DFT results

At the ωB97X-D3(BJ) level, gaseous SiF3(hmds)⁻ (doublet, anion of: (bis(trimethylsilyl)amino)trifluorosilane) (remark: the ion is at best metastable) shows a shortest center-to-ligand Si-F distance of 1.654 angstrom, a longest Si–F distance from the central atom to a ligand of 1.713 angstrom, a Si–N distance (center to ligand) of 1.788 angstrom, a smallest F-Si-F angle (at the central atom) of 92 degrees, a largest F-Si-F angle (at the central atom) of 164 degrees and a smallest F-Si-N angle (at the central atom) of 96 degrees.